Simulation summary

According to HSE06+D3(BJ), a molybdenum vacancy close to the a-HfO₂/ML-MoS₂ interface (3.1 Å into the 2D MoS₂ monolayer from interface 2, 6 S nearest neighbours) (remark: one site in one model; a metastable level; the carrier is trapped on other atoms nearby; this method missed its lab check) has a Fermi level at the 0/-1 charge-state crossover, relative to the monolayer MoS₂ VBM of 0.90 eV, a (0/-1) CTL below the CBM of monolayer MoS₂ of 1.22 eV, a 0/-1 trap level above the valence band edge of amorphous HfO₂ of 1.82 eV and a trap level (0/-1) below E_C of a-HfO₂ of 3.74 eV.
At the HISS level, S_O near the a-Al₂O₃/monolayer MoS₂ interface (3-coordinated site (all Al) in amorphous Al₂O₃, 3.6 Å away from interface 1) (remark: one site in one model; includes a wider rearrangement of the stack; not converged with the cell's size; the same calculation in HSE06 missed its lab check) shows a Fermi level at the +2/0 charge-state crossover, relative to the monolayer MoS₂ VBM of 0.94 eV.